Computed values

| Formula | System | Theory | Remark | Mo 3d5/2 core-level binding energy (CLBE, Fermi-level reference, aligned to one measured peak) [eV] | Mo 3d5/2 core-level shift with respect to the substrate line [eV] |
|---|---|---|---|---|---|
| adsorbate-free Mo(110) | surface Mo atom (bonded to 10 Mo, and to O of the adsorbate; level with the adsorbate-free surface's top heavy atom) beside intact adsorbed 2,2,6,6-tetramethyl-3,5-heptanedione (enol), at a coverage of 0.65/nm² | PBEsol ΔSCF on r²SCAN+rVV10 geometries | its lab check passed, but had no case like this | 227.77 | -0.12 |